Calculated properties

crystal, case, theory, remark, result
a-InGaZnO4, "O atom (of a hydroxyl; neighbours Zn at 1.99 Å (which has 5 O), Ga at 2.01 Å (5 O), Zn at 2.25 Å (4 O); H at 0.989 Å; 0.99 Å from the defect) at interstitial H (charge +1; as a hydroxyl; nearest metals Ga at 2.5 Å, Zn at 2.5 Å, Zn at 2.7 Å, Ga at 2.7 Å and Ga at 2.8 Å)", r2SCAN with a full core hole, such values missed their lab check; a learned potential made the glass; includes a lasting rearrangement of the glass, shift of the onset of the O K-edge absorption (relative to the same atom without the defect) 1.84 eV; shift of the centroid of the O K-edge absorption (relative to the same atom without the defect) 0.88 eV
α-quartz SiO2, "F–F complex (F_O–F_O), charge -1, spin 1/2, about C1 symmetry, nucleus: O with 2 Si at 1.58 to 1.70 Å, 1.7 Å from the atom with the most spin", HSE06, this charge is never the stable one, principal ¹⁷O hyperfine value (smallest in size) -88.9 MHz; principal ¹⁷O hyperfine value (middle in size) -89.9 MHz; principal ¹⁷O hyperfine value (largest in size) -110 MHz; core-polarization part of the isotropic ¹⁷O hyperfine coupling 3.64 MHz